Calculated properties

With PBEsol, we obtain for the band of the O-H stretch of OH bonded to Hf and Si (one mode per cell) at the reacting site before the step Hf-O-H* + InMe3 → Hf-O-InMe2* + CH4 (earlier: HfCl4 binds at O-H and loses Cl as HCl, then H2O replaces the grafted group's Cl with OH, releasing HCl (three times)) on Q³ α-cristobalite SiO₂(101) surface (4.9 SiOH nm⁻²) (1.6 nm² cell) (remark: not checked against measurements; rough, from few k-points) an infrared intensity (per cell, summed over both in-plane directions) of 170 km/mol.